Task: estimate the DFT-HSE06 result for interstitial N in bixbyite In2O3 (Ia-3) (charge +2, spin 1/2, about C1 symmetry, nucleus: In with 6 O at 2.10 to 2.27 Å, 2.85 Å from the atom with the most spin) (remark: the isotropic part lacks core polarization).
Answer: principal ¹¹⁵In hyperfine coupling constant of smallest magnitude 61.9 MHz, A(¹¹⁵In) principal value (second largest in magnitude) 62.9 MHz and A(¹¹⁵In) principal value (largest in magnitude) 70.3 MHz

Task: estimate the DFT-r2SCAN result for a free-standing 1.47 nm diameter [100] nanowire of TiSi2 (Cmcm) (42 atoms per repeat, as Ti14Si28) (remark: not checked against measurements; magnetic here, unlike the bulk, perhaps spuriously).
Answer: formation energy per atom relative to the parent bulk crystal at 0 K 0.474 eV atom⁻¹ and effective surface energy γ_eff at 0 K (excess energy per nominal area) 1.96 J/m²

Task: estimate the DFT-r2SCAN result for a Ga atom (bonded to 5 O; 3.87 Å from the defect) at an O vacancy (charge 0; the missing O was bonded to 3 Ga; nearest metals Ga at 1.7 Å, Ga at 2.2 Å, Ga at 2.2 Å, Ga at 3.4 Å and Ga at 3.5 Å) in amorphous In-Ga oxide (In:Ga = 1:5) (remark: not checked against measurements; a learned potential made the glass; includes a lasting rearrangement of the glass; with the core hole its sign may differ).
Answer: initial-state Ga 1s core-level shift (CLS) from the mean Ga binding energy in the defect-free film -0.13 eV and initial-state Ga 1s core-level binding energy shift relative to the same atom in the defect-free structure 0.15 eV

Task: estimate the PBE0-D3(BJ)/SMD//B3LYP-D4 result for Si–N bond cleavage by aqueous H₂PO₄⁻ in the silicon nitride cluster model Si(NH₂)₂F-N(SiH₃)₂ (with 3 extra explicit water molecules and 1 M etchant, via an associative route) (remark: this method missed its lab check).
Answer: Gibbs free energy of association of the separated reactants into the reactant complex at 25 °C 12.9 kJ/mol, activation free energy ΔG‡ from the isolated reactants to TS1 at 25 °C (H transfer with formation of the Si-O bond) 30.1 kJ/mol, Gibbs free energy at 25 °C of adduct intermediate Int1 referenced to the infinitely separated reactants -16.4 kJ/mol, relative free energy of the second transition structure (H transfer) at 25 °C, with the sum of the isolated reactants set to zero -6.5 kJ/mol, second-intermediate free energy referenced to the free reactants (adduct, 25 °C) -22.0 kJ/mol and Gibbs free energy of TS3 (Si–O bond formation with H transfer) relative to the separated reactants at 25 °C 0.1 kJ/mol

Q: What does ωB97X-D3(BJ) give for the transition state of the gas-phase protolysis W(NH2)Cl4 + NH3 → W(NH2)2Cl3 + HCl (doublet path)?
A: The absolute frequency of the imaginary mode is 91 cm⁻¹, the total Hirshfeld charge of the reactant 1 fragment is -0.04 e and the N_α − N_β on the first reactant fragment is 0.99.

Q: What does ωB97X-D3(BJ) give for gaseous LaCl3(py) (name: trichloro(pyridine)lanthanum)?
A: The ZPE is 2.564 eV.

Task: estimate the optB88-vdW//rev-vdW-DF2 result for the bond-breaking step that turns adsorbed Ti(CH₃) into adsorbed Ti(CH₂) plus hydrogen adatom on Si/Ti-terminated Ti₅Si₃(0001) (remark: the same calculation in rev-vdW-DF2 missed its lab check; the program warned about an electronic state).
Answer: activation energy (E_a) relative to the adsorbed reactant state 0.83 eV

Q: What does RPBE//rev-vdW-DF2 give for adsorbed NH₂NH on Mo(110) with preadsorbed CO at 7.1 per nm² (1.12 nm² surface supercell) (remark: the same calculation in rev-vdW-DF2 missed its lab check on clean surfaces)?
A: The formation energy referenced to gas-phase NH₃ and H₂ is 0.61 eV and the E_ads − E_ads(clean surface), positive if weaker is 0.05 eV.

Q: What does binary-encounter-Bethe (BEB) theory on Hartree-Fock orbitals with an ωB97M-V threshold give for gaseous BMe(NEtMe) (name: (ethylmethylamido)(methyl)boron) (remark: this method missed its lab check)?
A: The maximum total electron-impact ionization cross section is 15.2 Å².

Q: What does harmonic transition-state theory on RPBE//rev-vdW-DF2 give for the elementary step cyclo[CCCH₂CH₂CCHCH₂CH₂]* → cyclo[CCCH₂CH₂CCCH₂CH₂]* + H* on the Ir(100) surface?
A: The lg(k_fwd/s⁻¹) at 200 °C is 11.7, the lg(k_fwd/s⁻¹) at 300 °C is 11.9, the lg(k_fwd/s⁻¹) at 400 °C is 12.1 and the log10(k_rev/s⁻¹) at 300 °C, per site at unit coverages is 7.0.

Task: estimate the r²SCAN+rVV10 result for the etch step *OH + *OH → *O + H2O(g) (H2O forming from OH and a neighbouring OH; once the site has reacted with 2 HF) on adsorbate-free m-HfO₂(1̄11) (surface unit cell of 1.31 nm²) (remark: not checked against measurements; a higher saddle may lie on the way; the initial surface may have a lower form; the reference surface relaxed to a lower form; the saddle covers only a later part of the step; the saddle covers only part of the step).
Answer: energy barrier of the back reaction from the adsorbed products 0.53 eV

Q: What does HSE06 ΔSCF on r²SCAN+rVV10 geometries give for an O atom (in C2H7O3Si; bonded to O and Si) of the adsorbed product of the step O-SiHMe2* + O3 → O-SiMe2(OOOH)* (earlier: SiH2Me2 binds at O-H and loses H as H2) on SiO₂(101) (α-cristobalite, single SiOH: 4.9 nm⁻²) (θ = 0.61 nm⁻²) (remark: its lab check passed, but had no case like this; the product may have lower forms)?
A: The O 1s binding energy (referenced to the vacuum level of the adsorbate-free surface, calibrated to one measured line) is 538.56 eV and the binding energy offset of the oxygen 1s photoemission peak from the substrate's own peak is 0.61 eV.

Task: estimate the PBEsol ΔSCF on r²SCAN+rVV10 geometries result for a surface O atom (bonded to Zn, and to Si of the adsorbate; accepting an H bond from O; 0.6 Å above the adsorbate-free surface's top heavy atom) beside reacted SiH3(NiPr2) (split into C6H16NSi (on O) and H (on Zn)) on hydroxylated wurtzite ZnO(0001) (5.6 bridging OH/nm²) (θ = 0.92 nm⁻²) (remark: its lab check passed, but had no case like this; the slab has an unscreened polarization field; the slab's own field lowers the top's lines by roughly 0.2 eV against the substrate's; other products may be lower).
Answer: O 1s binding energy (referenced to the vacuum level of the adsorbate-free surface, calibrated to one measured line) 533.95 eV and binding energy offset of the oxygen 1s photoemission peak from the substrate's own peak 0.43 eV

Task: estimate the collision-limit rate theory on ωB97M-V//ωB97X-D3(BJ) result for the gas-phase conversion of GaF₃ to Ga(OOH)F₂ via protonolysis by H₂O₂ with release of HF (remark: this method missed its lab check on rates; no saddle was found, and the real rate may be far lower).
Answer: upper limit to log₁₀ k at 100 °C (high-pressure limit, k in cm³ molecule⁻¹ s⁻¹) -13.2, upper limit to log₁₀ k at 200 °C (high-pressure limit, k in cm³ molecule⁻¹ s⁻¹) -12.4, upper limit to log₁₀ k at 300 °C (high-pressure limit, k in cm³ molecule⁻¹ s⁻¹) -11.8 and upper limit to log₁₀ k at 400 °C (high-pressure limit, k in cm³ molecule⁻¹ s⁻¹) -11.4

Task: estimate the HSE06 on r²SCAN geometries result for an O atom (bonded to 2 In, 1 Ga and 1 Zn; 3.49 Å from the defect) at an O vacancy (charge 0; the missing O was bonded to 4 In; nearest metals In at 2.0 Å, In at 2.1 Å, In at 2.2 Å, In at 2.6 Å and Ga at 3.5 Å) in non-crystalline In–Ga–Zn oxide with [In]:[Ga]:[Zn] = 3:1:2 (remark: such values missed their lab check; a learned potential made the glass; includes a lasting rearrangement of the glass).
Answer: ¹⁷O C_Q 2.53 MHz

Task: estimate the CCSD(T)//ωB97X-D3(BJ) result for the gas-phase dissociation SF5Br → SF4Br + F (remark: not checked against measurements; a species has a lower, rearranged form).
Answer: BDE(0 K) 4.39 eV

Q: What does optB88-vdW//rev-vdW-DF2 give for CH₂ adsorbed on Rh(111) precovered with 1.3 hfac per nm² (1.57 nm² cell, hfac: hexafluoroacetylacetonate) (remark: the same calculation in rev-vdW-DF2 missed its lab check on clean surfaces; the clean surface's cell may differ in width)?
A: The E_ads − E_ads(clean surface), positive if weaker is -0.03 eV.

Task: estimate the binary-encounter-Bethe (BEB) theory on G0W0 levels//ωB97X-D3(BJ) result for gaseous Ti(MeCp)H3 (name: trihydrido(methylcyclopentadienyl)titanium) (remark: not checked against measurements).
Answer: total ionisation cross section σ_ion for 70 eV electrons 19.8 Å², total ionisation cross section σ_ion for 100 eV electrons 19.2 Å², total ionisation cross section σ_ion for 200 eV electrons 15.1 Å², total ionisation cross section σ_ion for 500 eV electrons 8.83 Å² and total ionisation cross section σ_ion for 1000 eV electrons 5.35 Å²

Task: estimate the r²SCAN+rVV10//rev-vdW-DF2 result for the surface reaction PO(ads) → O(ads) + P(ads) on Pt(111) (remark: the same calculation in rev-vdW-DF2 missed its lab check).
Answer: activation energy (E_a) relative to the adsorbed reactant state 2.33 eV

Task: estimate the binary-encounter-Bethe (BEB) theory on G0W0 levels//ωB97X-D3(BJ) result for gaseous WH2Cl4 (name: tetrachlorodihydridotungsten) (remark: not checked against measurements).
Answer: electron-impact ionization rate constant (Maxwellian EEDF, T_e = 2 eV) 3.6e-16 m³/s, electron-impact ionization rate constant (Maxwellian EEDF, T_e = 3 eV) 3.6e-15 m³/s, electron-impact ionization rate constant (Maxwellian EEDF, T_e = 5 eV) 2.6e-14 m³/s and electron-impact ionization rate constant (Maxwellian EEDF, T_e = 10 eV) 1.4e-13 m³/s

Task: estimate the r²SCAN on HSE06 geometries result for the complex formed by a Cl dopant on an O site and a Ta dopant on a Zr site in monoclinic ZrO₂ (P2₁/c, monoclinic) (charge +1, spin 1/2, on the O site with 3 Zr at a mean 2.09 Å, about C1 symmetry, nucleus: Zr with 7 O at 2.04 to 2.32 Å, 4.0 Å from the atom with the most spin) (remark: hardly checked against measurements for such a metal; the isotropic part is numerically unsure by about 3 MHz; the isotropic part lacks core polarization; in a test radical the isotropic part was over 25% off the all-electron value).
Answer: ⁹¹Zr Fermi contact term A_iso 4.99 MHz

Task: estimate the DFT-r2SCAN result for V_O–H complex near the a-HfO₂/a-SiO₂ interface, model 2 (1.0 Å from interface 1 on the amorphous HfO₂ side) (remark: one site in one model; a metastable level in HSE06; the passivant doesn't stay bonded at the defect; its depth differs with its charge; the same calculation in HSE06 missed its lab check).
Answer: defect level (+2/+1) above E_V of a-HfO₂ 0.85 eV

Q: What does ωB97X-D3(BJ) give for the gas-phase abstraction Rh(CH3NC(CH3)NCH3)(CO)₂ + Cl → Rh(CH₃NC(CH₃)NCH₂)(CO)₂ + HCl (Me-amd: N,N'-dimethylacetamidinate)?
A: The Rh Hirshfeld charge (first product) is 0.19 e, the length of the newly formed Cl–H bond in the second product is 1.28 Å, the MBO(Cl–H) for the new bond in the second product is 0.99 and the partial atomic charge of chlorine in the second product (Hirshfeld method) is -0.13 e.

Task: estimate the DFT-r2SCAN result for an O atom (bonded to 1 In and 3 Ga; 3.17 Å from the defect) at interstitial H (charge -1; as a hydroxyl; nearest metals Ga at 2.5 Å, In at 2.7 Å, Ga at 2.8 Å, Ga at 3.0 Å and In at 3.1 Å) in amorphous oxide of In and Ga in the atomic ratio 1:2 (remark: such values missed their lab check; a learned potential made the glass; metals trap two of the electrons, and in HSE06 such forms are almost never as stable as charge +1).
Answer: ¹⁷O C_Q 2.63 MHz and electric-field-gradient (EFG) asymmetry η 0.48